reaction Ru(C2H5)Cp(CO)2* + O* → Ru(CH3CH)Cp(CO)2* + OH* on Ru(10-11) / harmonic transition-state theory on optB88-vdW//rev-vdW-DF2 (remark: the same calculation in rev-vdW-DF2 missed its lab check on barriers) / base-10 logarithm of the per-site forward rate constant in s⁻¹ at 200 °C and unit coverages: -2.4 / base-10 logarithm of the per-site forward rate constant in s⁻¹ at 300 °C and unit coverages: 0.2 / base-10 logarithm of the per-site forward rate constant in s⁻¹ at 400 °C and unit coverages: 2.1 / log₁₀(k_−1/s⁻¹), reverse step, per site with θ = 1 for each reacting adsorbate, T = 300 °C: -8.0
gas-phase electron-impact dissociative ionization e + InH(OH)2 → In(OH)2⁺ + H + 2e / r2SCAN-D4//ωB97X-D3(BJ) (remark: not checked against measurements) / reaction threshold energy from thermochemistry at 0 K: 10.55 eV
Si (elemental silicon), arsenic–nitrogen complex (As_Si–N_i), charge +1, spin 1/2, about C1 symmetry, nucleus: Si with 4 Si at 2.33 to 2.36 Å, 3.72 Å from the atom with the most spin, the higher in isotropic coupling's size of 2 such / hybrid DFT (HSE06) (remark: this charge is never the stable one) / N↑ − N↓ in the atom's Voronoi cell: 0.031 electrons / s-orbital spin population in the atom's PAW sphere: 0.003 electrons / p-projected spin magnetization within the atom's PAW sphere: 0.010 electrons / d contribution to the site's PAW-sphere spin magnetisation: 0.001 electrons
gaseous GaMeI, name: iodo(methyl)gallium / binary-encounter-Bethe (BEB) theory on Hartree-Fock orbitals with an ωB97M-V threshold (remark: not checked against measurements) / electron collisional ionisation rate coefficient in a Maxwellian plasma with kT_e = 2 eV: 7.6e-16 m³/s / electron collisional ionisation rate coefficient in a Maxwellian plasma with kT_e = 3 eV: 4.8e-15 m³/s / electron collisional ionisation rate coefficient in a Maxwellian plasma with kT_e = 5 eV: 2.4e-14 m³/s / electron collisional ionisation rate coefficient in a Maxwellian plasma with kT_e = 10 eV: 1e-13 m³/s
a-InZnO (In:Zn = 1:3), O atom (bonded to 2 In and 2 Zn; 2.67 Å from the defect) at interstitial H (charge -1; as H on metal; nearest metals Zn at 1.6 Å, Zn at 1.9 Å, In at 2.7 Å, Zn at 2.9 Å and Zn at 2.9 Å) / DFT (r2SCAN) (remark: such values missed their lab check; a learned potential made the glass; usually not the lowest form at this charge; includes a lasting rearrangement of the glass) / nuclear quadrupole coupling constant C_Q of ¹⁷O: -2.09 MHz / asymmetry parameter η of the electric field gradient tensor: 0.85
wurtzite Al0.67Sc0.33N(0001) capacitor with short-circuited W(110) electrodes, 8-cation-plane alloy film, zigzag-chain minority-cation order, W (bcc) strained to match, abrupt contacts, single-domain state / r2SCAN+rVV10 (remark: the same calculation in HSE06 missed its lab check) / Schottky barrier for electrons ΦBn (P away from the contact): 0.98 eV / n-type SBH (polarization into the interface): 1.50 eV / EF − EV at the interface that the polarisation points away from: 2.36 eV / hole injection barrier at the electrode to which the polarization points: 1.85 eV
gaseous Si(GeH3)F3, name: trifluoro(germyl)silane / r2SCAN-D4//ωB97X-D3(BJ) (remark: not checked against measurements) / adiabatic IE: 10.18 eV / electron affinity E(optimized neutral) − E(optimized anion): 0.24 eV / VDE (anion): 1.79 eV
bare TiN(100), Ru atom (bonded to 7 C) of intact adsorbed tricarbonyl(1,3-cyclohexadiene)ruthenium, coverage 0.86 per nm² / PBEsol ΔSCF on r2SCAN+rVV10 geometries (remark: not checked against measurements; less sure for a transition metal in a compound) / core-level Ru 3d5/2 binding-energy shift (relative to Ru bonded to 7 C in gaseous Ru(chd)(CO)3, after adding the adsorbate-free surface's work function): -2.73 eV
a-InGaZnO (In:Ga:Zn = 3:1:2), In atom (bonded to 6 O at 2.14 to 2.25 Å), no defects, quench #3 / LAK on r2SCAN geometries (remark: such values missed their lab check, which had only other elements; a learned potential made the glass) / ¹¹⁵In nuclear quadrupole coupling constant (C_Q): 165 MHz
amorphous SiO2 with 4.1 OH per 100 Å² of surface, reaction O-[C4H12NSi]* + Ti(NMe2)4 → O-Ti(NMe2)3* + [C4H12NSi]NMe2 (Ti(NMe2)4 = tetrakis(dimethylamido)titanium) at a full inhibitor layer of bis(dimethylamino)dimethylsilane (bound by SiMe2(NMe2)2 + H* → SiC4H12N* + C2H7N; 2.1 per nm²), surface cell area 1.45 nm², p = 10 Pa / transition-state theory on optB88-vdW//r2SCAN+rVV10 (remark: not checked against measurements; an unconfirmed saddle; one patch of a glass that a learned potential made; the slab has a lower form; with estimated vibrations) / lg(r_net / s⁻¹) per site, competing pathways excluded, T = 150 °C: -19.8 / lg(r_net / s⁻¹) per site, competing pathways excluded, T = 250 °C: -16.8 / lg(r_net / s⁻¹) per site, competing pathways excluded, T = 350 °C: -14.6
Si-terminated (10-11) slab of hexagonal MoSi2 with adsorbed cyclic CH2CH2CH2CHCH / r2SCAN+rVV10//rev-vdW-DF2 (remark: the same calculation in rev-vdW-DF2 missed its lab check on binding energies) / adsorption free energy in the harmonic approximation at 200 °C and 10 Pa: -0.28 eV / adsorption free energy in the harmonic approximation at 300 °C and 10 Pa: 0.00 eV / adsorption free energy in the harmonic approximation at 400 °C and 10 Pa: 0.28 eV
H-covered Si(001)-2×1, with one Sn atom in the nearest like top site that isn't bonded to the site, reaction H* + H* → H2(g) (recombinative desorption) at the two atoms of one dimer (Si-H and Si-H), 2.36 nm² cell / transition-state theory on rev-vdW-DF2//r2SCAN+rVV10 (remark: r2SCAN+rVV10 missed its lab check on barriers) / log10 of the rate constant in s⁻¹ at 400 °C: -4.9 / log10 of the rate constant in s⁻¹ at 600 °C: -0.7 / log10 of the rate constant in s⁻¹ at 800 °C: 2.0 / log10 of the rate constant in s⁻¹ at 1000 °C: 3.8
Sc/Ta co-doped tetragonal HfO2 (P42/nmc) with 6.25% Sc and 6.25% Ta on the cation sites, unstressed, disorder represented by a single Hf28Sc2Ta2O64 quasirandom cell / hybrid DFT (HSE06) (remark: not checked against measurements; the tetragonal cell is distorted, and is tetragonal only on average) / calculated energy band gap (counting any defect levels): 5.5 eV
wurtzite beryllium monoxide (P63mc), substitutional cobalt impurity at the beryllium site / r2SCAN with HSE06 band edges (remark: this method missed its lab check on levels) / ZPL position for hole capture by a center of charge -1: 6.44 eV / lattice reorganization energy λ (h⁺ capture, initial q = -1): 1.11 eV / average phonon energy for hole capture in charge state -1: 106 meV / lower bound on the electron–phonon coupling strength (Huang–Rhys S) for hole capture at defect charge -1: 10.5 / crossing-point barrier for nonradiative multiphonon hole capture by the center in charge state -1: 6.38 eV / 300 K emission peak width (FWHM) for capture of a VBM hole by the -1 charge state: 0.82 eV
GaN (gallium mononitride), boron–vacancy complex (B_Ga–Vac_N), charge +3, atom: B with 3 N at 1.52 to 1.53 Å, part of the defect / HSE06 ΔSCF on r2SCAN geometries (remark: such values missed their lab check, which had only other elements) / B 1s core-level binding energy shift relative to substitutional B on the Ga site in charge state 0: 1.01 eV
bare Cu(111), ordered monolayer of the thiol C10H5F17S (R-SH → RS* + ½ H2, R = 1H,1H,2H,2H-perfluorodecyl), 3.64 molecules per nm², 2 per cell / BEEF-vdW on rev-vdW-DF2 geometries (remark: not checked against measurements; without the metal adatoms that real thiolates bind) / per-molecule reaction energy ΔEr (from the uncoated surface and gaseous reactant, ΔEr < 0 favorable): -1.63 eV
amorphous InGaZnO4 with a low mass density of 4.75 g cm⁻³, In atom (bonded to 4 O at 2.00 to 2.08 Å), no defects, quench #1 / LAK on r2SCAN geometries (remark: such values missed their lab check, which had only other elements; a learned potential made the glass) / ¹¹⁵In nuclear quadrupole coupling constant (C_Q): -270 MHz
rocksalt MgO with 4 Mg replaced by Be in a supercell of 16 formula units, one quasi-random cell, (001) film clamped to the lattice of TiN, space group P1, pseudocubic axes a ≤ b, single domain at 0 K and fixed strain / DFT (LDA) (remark: the same calculation in r2SCAN+rVV10 missed its lab check; r2SCAN+rVV10 misses the rise in permittivity seen in real (Be,Mg)O films) / mean static relative permittivity: 9.97 / out-of-plane static dielectric constant: 9.25 / static dielectric constant along a: 10.1 / static dielectric tensor component εbb: 10.5 / static permittivity εc: 9.29
NiAl (nickel monoaluminide) (Pm-3m), isolated 1.21 nm thick (110) slab, slab of 6 atomic layers, ordered N adlayer (8.6 atoms/nm²) on the top surface / RPBE on rescaled r2SCAN geometries (remark: not checked against measurements) / nitrogen adsorption energy ΔE_ads per adatom (referenced to ½ N2, negative if favorable, without zero-point correction): 0.65 eV
F atom transfer from adsorbed AlH3F to the Al-terminated Al3Ti(110) surface, leaving AlH3* / harmonic transition-state theory on optB88-vdW//rev-vdW-DF2 (remark: the same calculation in rev-vdW-DF2 missed its lab check on barriers) / lg(k_fwd/s⁻¹) at 200 °C: 8.6 / lg(k_fwd/s⁻¹) at 300 °C: 9.4 / lg(k_fwd/s⁻¹) at 400 °C: 9.9 / log₁₀(k_−1/s⁻¹), reverse step, per site with θ = 1 for each reacting adsorbate, T = 300 °C: 11.4
monoclinic (P21/c) Hf0.5Zr0.5O2 where Al occupies 3.12% of the cation sites and F occupies 1.56% of the anion sites, unstressed, disorder represented by a single Zr16Hf15AlO63F quasirandom cell / HSE06 on r2SCAN+rVV10 geometries (remark: not checked against measurements) / shift of the highest occupied level from its position in the polar Pca2_1 phase, using anion alignment: 0.06 eV / ΔE_CBM vs polar Pca21 phase (anion alignment): -0.30 eV
a-InGaZnO (In:Ga:Zn = 1:2:1), O atom (bonded to 3 Ga; 2.72 Å from the defect) at an O vacancy (charge 0; the missing O was bonded to 3 Ga; nearest metals Ga at 1.6 Å, Ga at 1.8 Å, Ga at 2.4 Å, Zn at 2.7 Å and Ga at 3.5 Å) / LAK on r2SCAN geometries (remark: such values missed their lab check; a learned potential made the glass) / nuclear quadrupole coupling constant C_Q of ¹⁷O: 5.12 MHz
gas-phase NH3 activation by RhH(CO)3 through oxidative addition to yield RhH2(NH2)(CO)3 / CCSD(T)//ωB97X-D3(BJ) (remark: the same calculation in ωB97M-V missed its lab check on activation energies; its basis overbinds saddles with such heavy atoms, so the barrier is probably too low) / enthalpy barrier at 298 K with respect to the free reactants on the singlet potential energy surface: 140.9 kJ/mol
reactant adduct in the vapor-phase protolysis step RhCl(PF3)2 + CH3OH → Rh(CH3O)(PF3)2 + HCl, spin singlet / PBE0-D3(BJ)//ωB97X-D3(BJ) (remark: not checked against measurements) / enthalpy change from the free reactants at 298 K: -108.2 kJ/mol
HF-mediated Si–N bond cleavage in the Si(NH2)3-NHSiF3 cluster model of SiN_x in water, microsolvated by 3 extra waters, 1 mol/L etchant, associative route, not the most favorable path found / LC-ωPBE-D3(BJ)/SMD//B3LYP-D4 (remark: this method missed its lab check; ωB97M-V's Si-N barriers are far below those from measured etch rates) / Gibbs free energy barrier at 25 °C (largest rise from the reactants or any preceding minimum): 91.6 kJ/mol
the aqueous cleavage of the Si-Si bond of SiF-Si under the dimer of a nine-atom cage cut from Si(100) and capped with H (a cluster model of silicon) by HF2⁻, 3 further explicit waters, etchant at 1 mol/L, associative path / ωB97M-V/SMD//B3LYP-D4 (remark: this method missed its lab check) / electronic energy of the reactant complex relative to the isolated reactants: -22.5 kJ/mol / electronic energy of the first saddle point (Si–F bond formation) measured from the separated reactants: -18.0 kJ/mol / electronic energy of formation of the first intermediate (adduct) from the isolated reactants: -33.9 kJ/mol / electronic energy of IM2 (bond cleaved, new group attached to the centre) with respect to the isolated reactants: 3.7 kJ/mol / electronic energy of the third intermediate relative to the separated reactants (with the bond broken and a new group on the center): -17.3 kJ/mol / electronic energy of the fourth transition state relative to the separated reactants (2 H transfers): -9.9 kJ/mol
elementary step SiFCH3* → SiCH3* + F* on the Si-terminated (011) surface of PtSi (axes b < a < c) / harmonic transition-state theory on optB88-vdW//rev-vdW-DF2 (remark: the same calculation in rev-vdW-DF2 missed its lab check on barriers) / lg(k_fwd/s⁻¹) at 200 °C: 7.3 / lg(k_fwd/s⁻¹) at 300 °C: 8.2 / lg(k_fwd/s⁻¹) at 400 °C: 8.8 / log₁₀(k_−1/s⁻¹), reverse step, per site with θ = 1 for each reacting adsorbate, T = 300 °C: 4.6
tetragonal (P42/nmc) HfO2, clamped to the polar phase's (101) plane at -2% biaxial strain, in its own lowest orientation / r2SCAN+rVV10 / Z*(Hf), mean: 5.27 e / Z*(O), mean: -2.64 e
dissociation of adsorbed cyclo[CH2CH2CHCHCH] into adsorbed CpH and H on the Al/Co-terminated CoAl(110) surface / harmonic transition-state theory on RPBE//rev-vdW-DF2 / lg(k_fwd/s⁻¹) at 200 °C: 7.8 / lg(k_fwd/s⁻¹) at 300 °C: 8.5 / lg(k_fwd/s⁻¹) at 400 °C: 9.1 / log₁₀(k_−1/s⁻¹), reverse step, per site with θ = 1 for each reacting adsorbate, T = 300 °C: 3.3
Si0.5Ge0.5(100)-(2×1), with one H on each dimer atom, etch step (*Ge)2(*GeH)SiH + H2O(g) → (*Ge)(*GeH)SiH(OH) + *GeH (H2O breaking the Si-Ge back bond), at the Si that starts bonded to H at 1.49, Ge at 2.38, Ge at 2.39 and Ge at 2.45 Å, whose 2.39 Å bond breaks, 1.22 nm² cell / HSE06-D3(BJ)//r2SCAN+rVV10 (remark: r2SCAN+rVV10 missed its lab check on barriers; one random arrangement of the alloy) / energy barrier from the adsorbed reactants to the transition state: 1.46 eV / ΔETS vs. isolated reactants: 1.24 eV / activation energy of the reverse reaction: 1.16 eV / effective barrier (largest energy rise from an earlier to a later state along the pathway): 1.46 eV
perovskite SrTiO3 with 1 La for Sr and 1 Al for Ti in 4 formula units, lowest arrangement found, (001) film at +1% biaxial strain, space group P1, pseudocubic axes a ≤ b / r2SCAN+rVV10 (remark: not checked against measurements; for one orientation of the dopants) / a: 3.904 Å / b: 3.904 Å / lattice parameter c: 3.847 Å / cell volume per formula unit: 58.62 Å³ / average bond angle at the anions bridging octahedra: 170.7 degrees / largest departure of a unit-cell angle from 90°: 0.1 degrees
YNi2Si2 (I4/mmm) / r2SCAN with spin–orbit coupling + Boltzmann transport (remark: the same calculation in r2SCAN missed its lab check) / electron mean free path λ along a at 295 K, from the ρλ product and the phonon-limited resistivity: 5.55 nm / EMFP at 295 K, ∥ c (ρλ product / phonon-limited resistivity): 7.16 nm / a-axis electron mean free path at 295 K (current-weighted average): 6.87 nm / current-weighted average electronic mean free path in the c direction at 295 K: 8.11 nm